Calculated properties

MgScGaSnN4 (Pm, #6), +1.2% biaxial strain in the (100) plane by DFT-PBEsol → energy relative to the unstrained cell 2.817 meV/atom, mean in-plane stress, positive in tension 2.765 GPa
TiVO4 (Pnc2), -3.6% biaxial strain in the (100) plane by MACE-MPA-0 (machine-learned potential) → energy relative to the unstrained cell 27.18 meV/atom, mean in-plane stress, positive in tension -12.01 GPa